DFT results

RPBE at r2SCAN's lattice gives substitutional C on the O site neighboring substitutional N on the O site (CO–NO) in o-hafnium oxide [Pca21] (charge state +3, 3-fold coordinated O site, C1 symmetry) (remark: the structure may be metastable in r2SCAN) a C–N bond length at the defect of 1.285 Å. GGA-PBEsol gives a single Ag atom adsorbed on Ta(110) at a biaxial strain of −1.5% (remark: the same calculation in r2SCAN+rVV10 missed its lab check on metal adatoms) an E_ads (vs. isolated atom, negative = bound) of -3.360 eV. optB88-vdW//rev-vdW-DF2 predicts that a single H atom bound to the Ir(211) slab already carrying 2.2 C2H5C5H4 fragments per nm² (slab area 1.82 × 10⁻¹⁴ cm² per cell) (remark: the same calculation in rev-vdW-DF2 missed its lab check on clean surfaces) has a formation energy relative to H2(g) of -0.60 eV. HSE06-D3(BJ) on r2SCAN+rVV10 geometries gives a PtSSe (S-Pt-Se from the bottom) on PtSe2 bilayer sliding from AbC AcB to AbC BaC stacking (site letters run upward, cations lowercase and anions uppercase, layers constrained to equal in-plane lattice constants) (remark: not checked against measurements) a shift in the vacuum electrostatic potential step, Δ(V_above − V_below) of -186.7 mV and a switchable 2D sheet polarization (half the size of the change in dipole per area normal to the plane) of 0.826 pC/m. DD-PBE0 on HSE06 geometries predicts that substitutional Ta on the Hf site neighboring a missing O atom (TaHf–VO) in ordered Hf0.5Zr0.5O2 [Pc] (polar orthorhombic phase, Hf and Zr in alternate (001) planes, charge -2, spin 1/2, on the O site with 1 Hf and 2 Zr at a mean 2.11 Å, about C1 symmetry, nucleus: Zr with 6 O at 2.03 to 2.31 Å, 3.06 Å from the atom with the most spin) (remark: not checked against measurements) has a quadrupolar coupling constant of ⁹¹Zr of 22.5 MHz. ωB97M-V//ωB97X-D3(BJ) gives the gas-phase dissociation Co(EtCp)F⁻ → Co(EtCp)⁻ + F (remark: not checked against measurements) a reaction energy for dissociation at 0 K of 5.94 eV. PBEsol (partly with r2SCAN force constants) + T-matrix and Boltzmann transport predicts that substitutional Ir on the C site (IrC) in 4H-silicon carbide [P63mc] (4H crystal with 1E20 cm-3 defects of charge -1, Ir sitting off the k-type C lattice site, carrier-phonon scattering omitted, orientation-averaged) (remark: the same calculation in r2SCAN missed its lab check on dopants that give free carriers; the defect's scattering is probably a little low; from a small supercell, whose images affect the defect strongly) has a κ_lat at 300 K with the defect modeled as a pure force-constant perturbation of 216 W/(m·K). PW6B95-D3(BJ)//ωB97X-D3(BJ) gives an intermediate in the gas-phase ligand-exchange reaction Rh(CH3)F5 + Al(CH3)3 → Rh(CH3)2F4 + Al(CH3)2F (quartet, whose only reacting bonds are the old Al-C and the new Al-F, off the path) (remark: not checked against measurements; a species has a lower, rearranged form; a species is a high-lying quartet, not what would really form) a relative enthalpy ΔH at 298 K (isolated reactants taken as zero) of -478.5 kJ/mol.